DFT results

Formula & Space group & Case & Functional & Remark & Classical h⁺ capture barrier (CCD curve crossing, q$_{initial}$ = -1) [eV] \\
\hline
MgO & Fm-3m & P on O's site, net spin 1 μB at charge 0 and 0 μB at charge -1 & DFT (r2SCAN) & the carrier changes its orbital on the way; from an extrapolated curve; such barriers missed their lab check, and real ones can be far lower & 0.53 \\